Ba3SrN4Cl2 [P1]; r²SCAN (remark: without LO-TO splitting); highest phonon wavenumber at q = 0 (without LO–TO splitting): 1286 cm-1